Within r²SCAN, a fluorine interstitial (F_i) in cubic Ga2V3C in P4_132, #213 is found to have a binding energy of one added F atom of -0.16 eV, a volume that one added F atom takes up of 12.1 Å³ and a change of the cell's net moment with one F atom added of 0.00 μB.
Within r²SCAN, a fluorine interstitial (F_i) in tetragonal Ru2CaB2 in I4/mmm, #139 is found to have a binding energy of one added F atom of 3.45 eV, a volume that one added F atom takes up of 7.5 Å³ and a change of the cell's net moment with one F atom added of 0.00 μB.